Simulation summary

* SrRhNiBi2 (P4/nmm): mBEEF (remark: doubtful: it includes the strain energy of another functional's geometry) ΔHf -0.46 eV per atom
* LaScZr2P4 (P2/m), 1/1 SL: HSE06 (remark: doubtful: it includes the strain energy of another functional's geometry) ΔHf -1.58 eV per atom